Formula & Space group & Case & Method & E$_f$ [eV] \\
\hline
Hf$_4$PdCu & P4/mmm & neutral Cu vacancy (VCu), Cu-rich & r²SCAN+rVV10 & 1.36 \\
RuO2 & Pa-3 & neutral O vacancy, O-rich & r2SCAN & 3.77 \\
Ca$_5$Al$_2$Si$_2$N$_8$ & Pbcn & neutral N vacancy (VN), N-rich & r2SCAN & 4.45 \\
Rb$_3$Bi$_7$O$_9$Te$_3$ & P6$_3$ & neutral Bi vacancy (VBi), Bi-rich & r2SCAN & 1.57 \\
LiScZr$_{11}$O$_{23}$ & P1 & neutral Zr vacancy (VZr), Zr-rich & r2SCAN & 1.73 \\
Cr3Si-type Nb$_3$Pt & - & neutral Nb vacancy (VNb), Nb-rich & r2SCAN & 2.31 \\
Al2CmN3 & Cmc21 & neutral N vacancy, N-rich & r2SCAN & 4.46 \\
YVO4 & I41/amd & neutral O vacancy, O-rich & r²SCAN+rVV10 & 5.81 \\
Pb$_2$Y$_2$O$_7$ & Fd$\bar{3}$m & neutral O vacancy (VO), O-rich & HSE06 & 1.79 \\
Bi$_5$As$_{11}$O$_{23}$ & P1 & neutral Bi vacancy (VBi), Bi-rich & r²SCAN+rVV10 & 1.70 \\
UZr$_2$C$_3$ & Fddd & neutral C vacancy (VC), C-rich & r2SCAN & 1.92 \\
Ti$_{33}$GeSi$_{14}$ & F222 & neutral Ti vacancy (VTi), Ti-rich & r2SCAN & 0.16 \\
NaSr$_{15}$Ir$_8$Ta$_8$O$_{48}$ & P1 & neutral O vacancy (VO), O-rich & r2SCAN & 3.66 \\
Hf3ZrN2 & C2/m & neutral N vacancy, N-rich & r2SCAN & 4.10 \\
Mg$_7$VO$_8$ & Fm$\bar{3}$m & neutral Mg vacancy (Vac$_\text{Mg}$), Mg-rich & r2SCAN & 1.72 \\
Fe3CoAl4 & P4/mmm & neutral Fe vacancy, Fe-rich & r2SCAN & 0.79 \\
Ba$_4$As$_2$Se & I$\bar{4}$2d & neutral Se vacancy (VSe), Se-rich & r²SCANh & 5.09 \\
Cu3Au-type ScPt$_3$ & - & neutral Sc vacancy (VSc), Sc-rich & r2SCAN & 5.47 \\
KPb$_2$BiSe$_2$S$_2$ & C2/m & neutral Pb vacancy (VPb), Pb-rich & r²SCAN+rVV10 & 2.85 \\
Ag$_7$V$_8$O$_{24}$ & P2 & neutral O vacancy (Vac$_\text{O}$), O-rich & r2SCAN & 0.55 \\
Ba$_4$As$_2$Te & Pnma & neutral Te vacancy (VTe), Te-rich & r²SCAN+rVV10 & 4.69 \\
AuInO$_2$ & C2/m & neutral In vacancy (VIn), In-rich & r2SCAN & 5.04 \\
Hf$_2$Sb & I4/mmm & neutral Hf vacancy (VHf), Hf-rich & PBEsol & 1.20 \\
NaLuO$_2$ & R$\bar{3}$m & neutral O vacancy (VO), O-rich & r2SCAN & 7.06 \\